Simulation summary

tetragonal ordered CdS0.4Se0.4Te0.2 [I-4m2, #119] by PET-OMat-S (machine-learned potential) (remark: without LO-TO splitting) -> maximum zone-center phonon frequency (no LO-TO splitting) 251 cm-1
tetragonal ZrGeO4 [P4/nbm, #125] by WC -> average electron effective mass 1.00 m0
rutile-type WO2 by WC -> DOS near E_F (about ±0.2 eV) 0.322 states/eV per atom
IrCo3Si4 [R3] by PBE -> lattice parameter a 6.404 angstrom, c 7.860 angstrom, mass density 8.590 g/cc, nearest-neighbor distance averaged over all atoms 2.345 angstrom, shortest Si–neighbor distance in the first coordination shell 2.319 angstrom, longest center-to-vertex distance in the Si coordination polyhedron 2.931 angstrom